DFT results

ωB97M(2)//PBE0-D3(BJ) predicts that the gas-phase reaction HfCl3(SMe) → HfCl3 + SMe (remark: not checked against measurements) has a bond dissociation enthalpy (BDE) at 298 K of 373.6 kJ/mol.

ωB97M(2)//PBE0-D3(BJ) gives the gas-phase reaction Mg(OH)2 → Mg(OH) + OH (remark: not checked against measurements) a bond dissociation enthalpy (BDE) at 298 K of 438.8 kJ/mol.

ωB97M-V//PBE0-D3(BJ) gives the gas-phase reaction SbH2Br → SbH2 + Br a bond dissociation enthalpy (BDE) at 298 K of 254.8 kJ/mol, a reaction free energy at 298 K and 1 bar of 219 kJ/mol, a reaction free energy at 500 K and 1 bar of 195 kJ/mol and a reaction free energy at 700 K and 1 bar of 171 kJ/mol.

CCSD(T)//PBE0-D3(BJ) predicts that the gas-phase reaction RuH2(PF3)4 → RuH2(PF3)3 + PF3 has a bond dissociation enthalpy (BDE) at 298 K of 191.3 kJ/mol.

r²SCAN-D4//PBE0-D3(BJ) predicts that the gas-phase reaction Ni(CO)3(NCMe) → Ni(CO)3 + MeCN (NCMe: acetonitrile) (remark: this method missed its lab check) has a bond dissociation enthalpy (BDE) at 298 K of 80.0 kJ/mol.

r²SCAN-D4//PBE0-D3(BJ) gives the gas-phase reaction Ti(NMe2)3(OPh) → Ti(NMe2)3 + OPh (remark: not checked against measurements) a bond dissociation enthalpy (BDE) at 298 K of 384.0 kJ/mol.

ωB97M-V//PBE0-D3(BJ) predicts that the gas-phase reaction Ba(iPrCp)2 → Ba(iPrCp) + iPrCp (remark: not checked against measurements) has a bond dissociation enthalpy (BDE) at 298 K of 384.9 kJ/mol, a reaction free energy at 298 K and 1 bar of 322 kJ/mol, a reaction free energy at 500 K and 1 bar of 277 kJ/mol and a reaction free energy at 700 K and 1 bar of 232 kJ/mol.

PBE0-D3(BJ) predicts that the gas-phase reaction TaCl5(NMe3) → TaCl5 + NMe3 (remark: not checked against measurements) has a bond dissociation enthalpy (BDE) at 298 K of 93.0 kJ/mol and a ΔS of reaction at T = 298 K and p = 1 bar of 167 J/(mol K).

ωB97M-V//PBE0-D3(BJ) predicts that the gas-phase reaction Zr(SiH3)Cl3 → ZrCl3 + SiH3 (remark: not checked against measurements) has a bond dissociation enthalpy (BDE) at 298 K of 227.5 kJ/mol, a reaction free energy at 298 K and 1 bar of 182 kJ/mol, a reaction free energy at 500 K and 1 bar of 150 kJ/mol and a reaction free energy at 700 K and 1 bar of 118 kJ/mol.

ωB97M-V//PBE0-D3(BJ) predicts that the gas-phase reaction Zr(NHtBu)4 → Zr(NHtBu)3 + NHtBu (remark: not checked against measurements) has a bond dissociation enthalpy (BDE) at 298 K of 394.4 kJ/mol, a reaction free energy at 298 K and 1 bar of 335 kJ/mol, a reaction free energy at 500 K and 1 bar of 292 kJ/mol and a reaction free energy at 700 K and 1 bar of 249 kJ/mol.

ωB97M-V//PBE0-D3(BJ) predicts that the gas-phase reaction YCl3(NMe3) → YCl3 + NMe3 (remark: not checked against measurements) has a bond dissociation enthalpy (BDE) at 298 K of 166.7 kJ/mol, a reaction free energy at 298 K and 1 bar of 118 kJ/mol, a reaction free energy at 500 K and 1 bar of 84 kJ/mol and a reaction free energy at 700 K and 1 bar of 50 kJ/mol.

r²SCAN-D4//PBE0-D3(BJ) gives the gas-phase reaction ZrEtCl3 → ZrCl3 + Et (remark: not checked against measurements) a bond dissociation enthalpy (BDE) at 298 K of 257.8 kJ/mol.

PBE0-D3(BJ) gives the gas-phase reaction AlMe2(SMe) → AlMe2 + SMe (remark: not checked against measurements) a bond dissociation enthalpy (BDE) at 298 K of 369.6 kJ/mol and a ΔS of reaction at T = 298 K and p = 1 bar of 144 J/(mol K).

ωB97M(2)//PBE0-D3(BJ) predicts that the gas-phase reaction WF6(PMe3) → WF6 + PMe3 (remark: this method missed its lab check) has a bond dissociation enthalpy (BDE) at 298 K of 60.7 kJ/mol.

ωB97M(2)//PBE0-D3(BJ) gives the gas-phase reaction ZnMe(Me-amd) → ZnMe + Me-amd (Me-amd: N,N'-dimethylacetamidinato) (remark: not checked against measurements) a bond dissociation enthalpy (BDE) at 298 K of 367.0 kJ/mol.

ωB97M-V//PBE0-D3(BJ) predicts that the gas-phase reaction Hf(MeCp)I3 → Hf(MeCp)I2 + I (remark: not checked against measurements) has a bond dissociation enthalpy (BDE) at 298 K of 325.7 kJ/mol, a reaction free energy at 298 K and 1 bar of 281 kJ/mol, a reaction free energy at 500 K and 1 bar of 250 kJ/mol and a reaction free energy at 700 K and 1 bar of 219 kJ/mol.

CCSD(T)//PBE0-D3(BJ) predicts that the gas-phase reaction YCp2(NHtBu) → YCp2 + NHtBu (remark: not checked against measurements; the program warned about an electronic state) has a bond dissociation enthalpy (BDE) at 298 K of 393.4 kJ/mol.

PBE0-D3(BJ) predicts that the gas-phase reaction GeMe3(hfac) → GeMe3 + hfac (hfac: hexafluoroacetylacetonato) (remark: not checked against measurements) has a bond dissociation enthalpy (BDE) at 298 K of 358.5 kJ/mol and a ΔS of reaction at T = 298 K and p = 1 bar of 198 J/(mol K).

ωB97M(2)//PBE0-D3(BJ) gives the gas-phase reaction SeMe2 → SeMe + Me a bond dissociation enthalpy (BDE) at 298 K of 266.2 kJ/mol.

r²SCAN-D4//PBE0-D3(BJ) gives the gas-phase reaction Ca(OiPr)2 → Ca(OiPr) + OiPr (remark: not checked against measurements) a bond dissociation enthalpy (BDE) at 298 K of 386.6 kJ/mol.

PBE0-D3(BJ) gives the gas-phase reaction BCl2(OMe) → BCl(OMe) + Cl (remark: not checked against measurements) a bond dissociation enthalpy (BDE) at 298 K of 494.8 kJ/mol and a ΔS of reaction at T = 298 K and p = 1 bar of 139 J/(mol K).

r²SCAN-D4//PBE0-D3(BJ) gives the gas-phase reaction Ca(thd)2 → Ca(thd) + thd (thd: 2,2,6,6-tetramethyl-3,5-heptanedionato) (remark: not checked against measurements) a bond dissociation enthalpy (BDE) at 298 K of 512.1 kJ/mol.

CCSD(T)//PBE0-D3(BJ) gives the gas-phase reaction TiCl3(OMe) → TiCl2(OMe) + Cl a bond dissociation enthalpy (BDE) at 298 K of 387.9 kJ/mol.

ωB97M(2)//PBE0-D3(BJ) predicts that the gas-phase reaction BiMe2(iBu) → BiMe2 + iBu (remark: not checked against measurements) has a bond dissociation enthalpy (BDE) at 298 K of 211.9 kJ/mol.